First-principles data

With PBEsol, we obtain for MnCoPd<sub>3</sub>Ni<sub>3</sub> [#115] (+0.5% biaxial strain in the (001) plane) a density of states within about 0.2 eV of the Fermi level of 1.091 states/eV per atom, a spin polarisation near the Fermi level of -68.69 %, a largest spin moment on one atom of 3.489 μB, an energy relative to the unstrained cell of 0.484 meV/atom and a mean in-plane stress, positive in tension of 1.258 GPa.

Calculations on AgGaOSe [#160] with revTPSS yield a density of states within about 0.2 eV of the Fermi level of 0.225 states/eV per atom.

With PBE, we obtain for AgCuAl<sub>2</sub> [#99] (-3% uniaxial strain along [100]) a density of states within about 0.2 eV of the Fermi level of 0.361 states/eV per atom.

Calculations on TaW<sub>6</sub>Mo [#166] (+4.5% shear strain between [0001] and [1-100]) with optB88-vdW yield a density of states within about 0.2 eV of the Fermi level of 0.413 states/eV per atom.

With PBE+D3(BJ), we obtain for ordered W<sub>0.5</sub>Mo<sub>0.5</sub>PI [#187] (at 6 GPa) a density of states within about 0.2 eV of the Fermi level of 0.485 states/eV per atom.

With revTPSS, we obtain for Bi<sub>2</sub>SbSe<sub>3</sub> [#164] a density of states within about 0.2 eV of the Fermi level of 0.553 states/eV per atom.

With MS2, we obtain for orthorhombic NiGe [Pnma] a density of states within about 0.2 eV of the Fermi level of 0.289 states/eV per atom.

Calculations on TiPtS<sub>2</sub>Se<sub>2</sub> [#156] (on the lattice of SnPtS2Se2) with rev-vdW-DF2 (remark: doubtful) yield a density of states within about 0.2 eV of the Fermi level of 0.263 states/eV per atom.

With PBE, we obtain for WAl [#166] a density of states within about 0.2 eV of the Fermi level of 0.557 states/eV per atom and a mean Fermi velocity of 5.828 10⁵ m/s.

With SCAN, we obtain for ordered Ta<sub>0.5</sub>Nb<sub>0.5</sub>Ru<sub>3</sub> [#123] (+1.5% uniaxial strain along [100]) a density of states within about 0.2 eV of the Fermi level of 1.118 states/eV per atom.

Calculations on AgIn [P-3m1] with PBEsol (remark: doubtful: the k-mesh, or the interpolation on it, may be too coarse) yield a density of states within about 0.2 eV of the Fermi level of 0.295 states/eV per atom and a mean Fermi velocity of 9.906 10⁵ m/s.

Calculations on NbVO<sub>4</sub> [#187] with LDA yield a density of states within about 0.2 eV of the Fermi level of 0.753 states/eV per atom and a largest spin moment on one atom of 0.120 μB.

With rev-vdW-DF2, we obtain for NbW<sub>2</sub>CN<sub>2</sub> [#8] a density of states within about 0.2 eV of the Fermi level of 0.311 states/eV per atom.

Calculations on PdB [#62] with TPSS yield a density of states within about 0.2 eV of the Fermi level of 0.354 states/eV per atom.

Calculations on WRuN [#129] (+2.4% uniaxial strain along [100]) with PBEsol yield a density of states within about 0.2 eV of the Fermi level of 0.693 states/eV per atom and a uniaxial stress, positive in tension of 11.22 GPa.

Calculations on Sb<sub>2</sub>NAs [#115] with SCAN yield a density of states within about 0.2 eV of the Fermi level of 0.256 states/eV per atom and a mean Fermi velocity of 4.737 10⁵ m/s.

With r²SCAN, we obtain for Nb<sub>3</sub>W<sub>2</sub>Mo<sub>2</sub> [#42] (+2.25% biaxial strain in the (001) plane) a density of states within about 0.2 eV of the Fermi level of 0.627 states/eV per atom, an energy relative to the unstrained cell of 14.95 meV/atom and a mean in-plane stress, positive in tension of 6.581 GPa.

With PBE, we obtain for ordered IrNiSi<sub>0.5</sub>Ge<sub>1.5</sub> [#6] (+2% biaxial strain in the (001) plane) a density of states within about 0.2 eV of the Fermi level of 0.310 states/eV per atom.

With PBE, we obtain for cubic Laves phase NaAu<sub>2</sub> (at 10 GPa) (remark: doubtful) a density of states within about 0.2 eV of the Fermi level of 0.215 states/eV per atom.

Calculations on Zr2TiVSi4 [Pmm2] (at 9 GPa) with r²SCAN yield a density of states within about 0.2 eV of the Fermi level of 0.453 states/eV per atom.

With LDA, we obtain for FeTaSe<sub>2</sub>Te<sub>2</sub> [#187] a density of states within about 0.2 eV of the Fermi level of 0.677 states/eV per atom, a spin polarisation near the Fermi level of -8.83 % and a largest spin moment on one atom of 1.801 μB.

With PBEsol, we obtain for IrNi<sub>2</sub>Cu<sub>2</sub> [#166] a density of states within about 0.2 eV of the Fermi level of 1.038 states/eV per atom.

Calculations on NbWCo6 [P-6m2] with PBE yield a density of states within about 0.2 eV of the Fermi level of 0.954 states/eV per atom.

Calculations on HfVN<sub>2</sub> [#59] with vdW-DF-C09 yield a density of states within about 0.2 eV of the Fermi level of 0.463 states/eV per atom.

With rev-vdW-DF2, we obtain for Hf4ZrN5 [R-3m] (at 9 GPa) a density of states within about 0.2 eV of the Fermi level of 0.288 states/eV per atom.

With PBEsol, we obtain for RuNiSi4 [R-3m] (at 5 GPa) a density of states within about 0.2 eV of the Fermi level of 0.335 states/eV per atom.

Calculations on Co<sub>3</sub>NiTi<sub>2</sub> [#38] with PBE yield a density of states within about 0.2 eV of the Fermi level of 1.138 states/eV per atom.

With r²SCAN, we obtain for Si2GeSn [P3m1] (-2.25% uniaxial strain along [1-100], other dimensions held) a density of states within about 0.2 eV of the Fermi level of 0.071 states/eV per atom, an energy relative to the unstrained cell of 5.285 meV/atom and a uniaxial stress, positive in tension of -3.077 GPa.

With PBE, we obtain for AuAg<sub>2</sub>Bi [#187] a density of states within about 0.2 eV of the Fermi level of 0.339 states/eV per atom.

Calculations on Pt [#225] with r²SCAN yield a density of states within about 0.2 eV of the Fermi level of 1.762 states/eV per atom, a mean Fermi velocity of 4.317 10⁵ m/s, a shear modulus (Hill average) of 51.16 GPa, a Young's modulus (Hill average) of 144.5 GPa, an elastic constant C11 of 332.1 GPa and an elastic constant C12 of 245.0 GPa. In experiments on Pt (Fm-3m), the shear modulus is 61 GPa (polycrystal, 291 K, pure, cast), the Young's modulus is 167 GPa (polycrystal, drawn), the C11 is 347 GPa (fcc) and the C12 is 250.7 GPa (single crystal, 300 K).

Calculations on MgCu2-type ZrV<sub>2</sub> (-1.2% biaxial strain in the (001) plane) with AM05 yield a density of states within about 0.2 eV of the Fermi level of 1.925 states/eV per atom, an energy relative to the unstrained cell of 1.462 meV/atom and a mean in-plane stress, positive in tension of -1.092 GPa.

Calculations on Ti3V2CN4 [R3m] with PBEsol yield a density of states within about 0.2 eV of the Fermi level of 0.484 states/eV per atom.